Calculated properties

K3AlH6 [P21/c] | the RPA on a reaction (on r2SCAN's orbitals) | energy to give off H2 by the RPA: 0.84 eV per molecule
sodium alanate (NaAlH<sub>4</sub>) [I4<sub>1</sub>/a] | the RPA on a reaction (on r2SCAN's orbitals) | energy to give off H2 by the RPA: 0.57 eV per molecule
KGeH2 [P1] | the RPA on a reaction (on r2SCAN's orbitals) | energy to give off H2 by the RPA: 0.04 eV per molecule